{"formula": "gaseous TiF4(NMe3)⁻", "case": "doublet, anion of: tetrafluoro(trimethylamine)titanium", "xc": "ωB97X-D3(BJ)", "max. bond angle F-Ti-N [degrees]": 175}
{"formula": "gaseous TiF4(NHMe2)⁻", "case": "doublet, anion of: (dimethylamine)tetrafluorotitanium", "xc": "ωB97X-D3(BJ)", "max. bond angle F-Ti-N [degrees]": 176}